Calculated properties

| Compound | Symmetry | System | Functional | Vacancy-induced change in total magnetic moment [μB] |
|---|---|---|---|---|
| TaNiPt | Ama2, #40 | V_Ni (q = 0) | r2SCAN | 0.00 |
| Hg3Mo8Se16 | P-3m1, #164 | V_Se (q = 0) | r2SCAN+rVV10 | 0.00 |
| Al3MoO6 | R3, #146 | V_Mo (q = 0) | r2SCAN+U | 4 |
| NaLaHf2O6 | Pmn2_1, #31 | V_O (q = 0) | r2SCAN | 0.00 |